r2SCAN on HSE06 geometries run on h-boron nitride, B_N, at the measured lattice, charge +1, spin 1/2, about C1 symmetry, nucleus: B with 3 B at 1.69 to 1.83 Å and 1 N at 1.77 Å, part of the defect and with the most spin (remark: the state is in doubt; in a test radical the isotropic part was over 25% off the all-electron value) finished: isotropic hyperfine parameter a for ¹¹B = 45.9 MHz, ¹¹B anisotropic hyperfine constant b (A∥ = a + 2b) = 34.0 MHz